| compound | theory | remark | energy change on adsorbing an isolated atom on the surface (negative if bound) [eV] |
|---|---|---|---|
| Cu self-adatom on Cu(100) with 25 at.% Ta in the outermost layer | DFT (PBEsol) | the same calculation in r2SCAN+rVV10 missed its lab check on metal adatoms; the adatom is partly embedded, or the surface buckles under it; the added element's arrangement is assumed | -4.428 |
| single Mo adatom on Al-substituted Ru(0001) (Al in 1/4 of the top layer) | RPBE | the same calculation in r2SCAN+rVV10 missed its lab check on metal adatoms; the added element's arrangement is assumed | -4.806 |